Task: estimate the HSE06 on r2SCAN geometries result for an O atom (bonded to 3 In and 2 Zn at 2.04 to 2.56 Å) in amorphous In-Zn oxide (In:Zn = 1:3) (defect-free, quenched sample 4) (remark: such values missed their lab check; a learned potential made the glass).
Answer: quadrupole coupling C_Q of ¹⁷O 1.13 MHz